compound, symmetry, method, n, n_max − n_min, observed
BaS2O7, C2, "r2SCAN, of the electrons alone, at long wavelengths", 1.605, 0.055, -
3C-GaP, -, "r2SCAN, of the electrons alone, at long wavelengths", 3.060, 0.000, refractive index = 3.37 (sphalerite)
NaSr3SbO6, R-3c, "r2SCAN, of the electrons alone, at long wavelengths", 1.839, 0.031, -
LiScMo2O8, P-3m1, "r2SCAN, of the electrons alone, at long wavelengths", 1.894, 0.127, -
B2O3-II, -, "PBEsol, of the electrons alone, at long wavelengths", 1.743, 0.042, "B2O3 (amorphous): refractive index = 1.4637 (at 589 nm, fused glass); B2O3 (hexagonal, P3121): size of the birefringence = 0.033"
Li2HF, Pmc21, "r2SCAN, of the electrons alone, at long wavelengths", 1.510, 0.028, -
LiBiO3, R-3, "r2SCAN, of the electrons alone", 2.116, 0.299, -
Co2AsP3, P21, "r2SCAN, of the electrons alone, at long wavelengths", 4.721, 0.191, -
CsHfF5, C2/m, "r2SCAN, of the electrons alone, at long wavelengths", 1.480, 0.044, -
AgAuS, C2/m, "r2SCAN, of the electrons alone, at long wavelengths", 3.019, 0.075, -
Li2BeSiO4, I-4, "r2SCAN, of the electrons alone, at long wavelengths", 1.638, 0.023, "Li2BeSiO4 (Pc): refractive index = 1.633 (at 589 nm, greatest principal value)"
MgBeBr4, Cmcm, "r2SCAN, of the electrons alone", 1.834, 0.036, -